Calculated properties

HSE06 run on PdAuIn₂ in P3̄m1, (101̄0) surface, 7.3 Å film finished: density of states within about 0.2 eV of the Fermi level = 0.392 states/eV per atom
r2SCAN run on RhPd4 in R-3m, (10-11) surface, 4.7 Å film (remark: doubtful: the average over energy may be far from the value at the Fermi level itself, and can even change the other way) finished: density of states within about 0.2 eV of the Fermi level = 1.849 states/eV per atom
vdW-DF2 run on Ti₂CrZn in P4/mmm, (110) surface, 6.5 Å film finished: density of states within about 0.2 eV of the Fermi level = 1.435 states/eV per atom
SCAN+rVV10 run on MgIrGe in P4/nmm finished: density of states within about 0.2 eV of the Fermi level = 0.399 states/eV per atom
LDA run on LaAu2GaSn in P4/nmm, (100) surface, 9.1 Å film finished: density of states within about 0.2 eV of the Fermi level = 0.650 states/eV per atom
r2SCAN run on TaSnSe₄ in C2/m, 2D form, 2 layers finished: density of states within about 0.2 eV of the Fermi level = 0.404 states/eV per atom
r²SCAN+D3(BJ) run on NaCl-type scandium monoselenide, (110) surface, 21.0 Å film finished: density of states within about 0.2 eV of the Fermi level = 0.618 states/eV per atom
r²SCAN+SOC run on AgCu₅ in Cmmm, (010) surface, 5.5 Å film finished: density of states within about 0.2 eV of the Fermi level = 0.344 states/eV per atom
r2SCAN run on TiPd₄ in I4/m, (001) surface, 7.7 Å film finished: density of states within about 0.2 eV of the Fermi level = 0.698 states/eV per atom
TM run on RuNiCuAl₂ in I4mm, (110) surface, 8.4 Å film finished: density of states within about 0.2 eV of the Fermi level = 0.548 states/eV per atom
MGGAC run on Cr₂Rh₃Pt₄ in C2/m (remark: not the ground state; doubtful) finished: density of states within about 0.2 eV of the Fermi level = 0.947 states/eV per atom, spin polarisation near the Fermi level = 35.30 %, largest spin moment on one atom = 3.270 μB
PBEsol run on ZrTiPd in I4mm, (110) surface, 11.2 Å film finished: density of states within about 0.2 eV of the Fermi level = 1.116 states/eV per atom
HISS run on Hf₃Ti₂N₅ in I4/mmm finished: density of states within about 0.2 eV of the Fermi level = 0.322 states/eV per atom
PBEsol run on Ca₄La in R3̄m, (112̄0) surface, 5.7 Å film finished: density of states within about 0.2 eV of the Fermi level = 1.517 states/eV per atom
r2SCAN run on Zr₂ZnSi in Amm2, (010) surface, 7.6 Å film finished: density of states within about 0.2 eV of the Fermi level = 0.721 states/eV per atom
LDA run on EuTl3 in Pm-3m, (111) surface, 8.2 Å film (remark: doubtful) finished: density of states within about 0.2 eV of the Fermi level = 1.160 states/eV per atom